DFT results

Q: What does PET-OMat corrected by r2SCAN, by classical dynamics give for SrPbLa2Ni2Ru2O12 in R3 (temperature: 1600)?
A: The mean α_L (300–1600 K) from MD with a DFT-corrected interatomic potential is 13.6 ×10⁻⁶ K⁻¹.